Calculated properties

AuTl2 (I4/mcm), r2SCAN structure; r²SCAN with spin–orbit coupling; ⟨v_F⟩: 8.71 ×10⁵ m/s
saddle point for the gas-phase SiBr₄ + HCOOH → SiBr₃OCHO + HBr protonolysis reaction, singlet pathway; ωB97X-D3(BJ); abs(ν_imag): 159 cm⁻¹; Hirshfeld fragment charge (first reactant): -0.21 e
gaseous CF2Cl2⁻, doublet, much stretched, anion of: dichlorodifluoromethane; ωB97X-D3(BJ); min. Hirshfeld spin on one Cl atom: 0.13; maximum Hirshfeld atomic spin population for Cl: 0.29
Zn at the Σ5 (210)[001] symmetric tilt grain boundary in fcc Ir, substituting for Ir, 6.05 solute atoms per nm²; PBEsol with spin–orbit coupling + Landauer transport (remark: the same calculation in r2SCAN missed its lab check on pure metals' clean boundaries; may not be converged); segregation-induced change in GB specific resistance: 0.461 fΩ m²; RA: 0.958 fΩ m²; R̄: 65.2 %; specific Landauer conductance (per unit area): 0.6809 ×10¹⁵ S/m²
a 5-layer stack of BN in Ab Ca Ac Ca Ac stacking, sites lettered from the bottom, anions in capitals; r²SCAN+rVV10; lattice constant set equal to that of the freestanding monolayer: 2.498 angstrom
an O vacancy in amorphous In-Zn oxide (In:Zn = 2:1); DD-PBE0 (remark: a learned potential made the glass; not checked against measurements; leaves out sites that trap nothing; some of its traps are shallow in r2SCAN, and may ionise in a larger cell); transition energy E(+2/0), standard deviation over sites: 0.33 eV; standard deviation of the (+2/0) charge transition level over sites, after any downhill hop in each charge state: 0.32 eV; site-to-site spread (SD) of the +2/0 CTL, both charge states held at one site: 0.37 eV
the gas-phase reaction InEt3 + NH3 → InEt2(NH2) + C2H6; transition-state theory on r²SCAN-D4//PBE0-D3(BJ) (remark: not checked against measurements; the barrier from the reactants' complex may be much higher); lg(k′/s⁻¹) at 200 °C and 100 Pa coreactant partial pressure, pseudo-first-order: -2.9; lg(k′/s⁻¹) at 300 °C and 100 Pa coreactant partial pressure, pseudo-first-order: -1.9; lg(k′/s⁻¹) at 400 °C and 100 Pa coreactant partial pressure, pseudo-first-order: -1.3
180° wall between polar domains on the (314̄0) plane of wurtzite ZnS, IDB* model, kink interval 3½ cells, step mechanism: kink motion, biaxial strain (in the plane perpendicular to the polarization axis): +4%; r²SCAN+rVV10 (remark: this method missed its lab check); lattice expansion perpendicular to the wall plane: 9 pm
the reaction Ru(C6H6)(tmm)* → Ru(CH2C(CH)CH2)(C6H6)* + H* on Ru(0001) precovered with 12.6 O per nm², 1.59 nm² cell, tmm: trimethylenemethane; r²SCAN+rVV10//rev-vdW-DF2 (remark: the same calculation in rev-vdW-DF2 missed its lab check on clean surfaces' barriers; the barrier may be too low, as DFT didn't follow the whole path); E_a of the reverse step, with the products adsorbed apart as the reference: 1.25 eV
pseudomorphic Pb on Nb(100), 1 monolayer; r²SCAN+rVV10; workfunction: 4.29 eV; nearest-neighbour distance between first-layer atoms and substrate Nb atoms: 3.10 angstrom; average Bader charge of the first-layer atoms: -0.27 e; layer-resolved Hirshfeld spin moment per atom of the top layer, absolute value: 0.00 Bohr magnetons
polycrystalline NiAl (CsCl structure) interconnect line with a 0.5 nm insulating liner, trench depth = 2 × width, 295 K, diffuse wall scattering, grains as long as the line is wide; LAK + a Boltzmann-Landauer line model (remark: not checked against measurements; some of the line model's inputs missed their lab checks; the grain boundaries' resistance may not be converged; the grain boundaries' resistance may depend on the cell); interconnect line resistance per unit length, trench width 8 nm: 2380 Ω/μm; interconnect line resistance per unit length, trench width 10 nm: 1230 Ω/μm; interconnect line resistance per unit length, trench width 15 nm: 389 Ω/μm; interconnect line resistance per unit length, trench width 20 nm: 179 Ω/μm; interconnect line resistance per unit length, trench width 50 nm: 18.1 Ω/μm
pair of neutral Si and K atoms in vacuum, lowest electronic state found, relative to the separated-atom limit; scalar-relativistic CCSD(T) (remark: not checked against measurements); interatomic potential energy U(r) at r = 1.6 Å: 8.499 eV; interatomic potential energy U(r) at r = 1.8 Å: 4.464 eV; interatomic potential energy U(r) at r = 2 Å: 2.305 eV; interatomic potential energy U(r) at r = 2.2 Å: 0.646 eV; interatomic potential energy U(r) at r = 2.4 Å: -0.490 eV; interatomic potential energy U(r) at r = 2.6 Å: -1.117 eV